[optB88-vdW//rev-vdW-DF2] the reaction AlH2(hfac)* → AlH2* + hfac* on Ru(0001), hfac: hexafluoroacetylacetonate (remark: the same calculation in rev-vdW-DF2 missed its lab check): activation barrier from the adsorbed reactant = 1.22 eV, energy of the transition state relative to the gas-phase reactant = -2.48 eV
[rev-vdW-DF2] the reaction CH3CC* → CH2CC* + H* on Mo(321) (remark: this method missed its lab check): activation barrier from the adsorbed reactant = 0.47 eV